Computed values

Pt [Fm-3m], He trapped at a vacancy, vacancies in equilibrium, under 1 bar of He, if no compound forms by r²SCAN+rVV10 on rescaled r²SCAN geometries (remark: not checked against measurements; run without spin, though r2SCAN would give the crystal moments) => log₁₀ solubility of He (He/host atomic ratio) at 100 °C -32.5, log₁₀ solubility of He (He/host atomic ratio) at 400 °C -20.8, log₁₀ solubility of He (He/host atomic ratio) at 800 °C -15.3
AlNi [Pm-3m], helium at an interstitial site, under 1 bar of He, if no compound forms by PBEsol on rescaled r²SCAN geometries (remark: not checked against measurements) => log₁₀ solubility of He (He/host atomic ratio) at 100 °C -69.1, log₁₀ solubility of He (He/host atomic ratio) at 400 °C -40.7, log₁₀ solubility of He (He/host atomic ratio) at 800 °C -27.6